H-type La<sub>2</sub>Si<sub>2</sub>O<sub>7</sub> by r²SCAN -> net magnetization 0.00 μB/atom
CoGaAl (space group Pnma) by r²SCAN -> net magnetization 0.00 μB/atom
Ta2W5Mo5 (space group C2/m) by r²SCAN -> net magnetization 0.00 μB/atom
Sn<sub>2</sub>MoTh (space group Pnma, No. 62) by r2SCAN+rVV10 -> net magnetization 0.00 μB/atom
NpTl<sub>2</sub>F<sub>6</sub> (space group Cmcm, No. 63) by r²SCAN -> net magnetization 0.00 μB/atom
Bi<sub>2</sub>O<sub>2</sub>Te (space group I4/mmm, No. 139) by HSE -> net magnetization 0.00 μB/atom
Ir<sub>4</sub>MgBa<sub>5</sub>O<sub>18</sub> (space group P1, No. 1) by r²SCAN -> net magnetization 0.00 μB/atom
GeVO<sub>5</sub>P (space group P-1, No. 2) by HSE (remark: the magnetic order is undecided) -> net magnetization 0.00 μB/atom
Al<sub>3</sub>Ti<sub>2</sub>Mg (space group Cmmm, No. 65) by r²SCAN -> net magnetization 0.00 μB/atom
Y4OsTe (space group Pnma) by r2SCAN+rVV10 (remark: the magnetic order is undecided) -> net magnetization 0.07 μB/atom
Ni<sub>2</sub>Mg<sub>3</sub>La<sub>4</sub> (space group P2/m, No. 10) by r2SCAN+rVV10 -> net magnetization 0.00 μB/atom
VAgK<sub>2</sub>Se<sub>4</sub> (space group Fddd, No. 70) by r2SCAN+rVV10 -> net magnetization 0.00 μB/atom
InNi<sub>6</sub>Te<sub>2</sub> (space group I4mm, No. 107) by r²SCAN (remark: the magnetic order is undecided) -> net magnetization 0.00 μB/atom
Sr<sub>3</sub>GeN<sub>3</sub> (space group R-3, No. 148) by r²SCAN -> net magnetization 0.00 μB/atom
NbSeOF<sub>7</sub> (space group Pnma, No. 62) by r2SCAN+rVV10 -> net magnetization 0.00 μB/atom
SrRh2Zn9 (space group I41/amd) by r²SCAN -> net magnetization 0.00 μB/atom